Simulation summary

We ran r²SCAN on Ba(OH)I (space group R3m) and found that its magnetic moment per atom is 0.0 μ_B/atom.
When Na₂Al₄O₇ (space group P3̄1m) is calculated with r2SCAN+rVV10, the theoretical E_gap is 4.8 eV.
When CaMnPH (space group P4/nmm) is calculated with r²SCAN, the volume is 16 Å³/atom.
We ran r²SCAN on MgPd2Al2 (space group P-3m1) and found that its density ρ is 5.80 g/cm3, its formation energy with respect to competing phases is 61 meV per atom, its cohesion energy is 4.13 eV atom⁻¹ and its total DOS at the Fermi energy is 0.35 per eV per atom.